Computed values

Task: estimate the rev-vdW-DF2 result for two parallel MoSi2N4 layers in the registry midway between AbBcBbA BcCaCcB and AbBcBbA CaAbAaC (biaxial strain ε = +4%, site order: bottom to top, uppercase = anion) (remark: not checked against measurements).
Answer: energy relative to AbBcBbA BcCaCcB stacking 15.87 meV per unit cell and interlayer spacing between the facing atomic planes 3.073 Å

Task: estimate the r2SCAN+rVV10 result for a bilayer of MoSiGeN4 (N-Ge-N-Mo-N-Si-N from the bottom) on MoSi2N4 in AbBcBbA AbBcBbA stacking (sites labeled bottom to top, uppercase for anions and lowercase for cations, strained to the same lattice parameter) (remark: not checked against measurements).
Answer: energy relative to AbBcBbA BcCaCcB stacking 70.03 meV per unit cell, interlayer spacing between the facing atomic planes 3.430 Å and electrostatic potential step (vacuum above minus below) 570.6 mV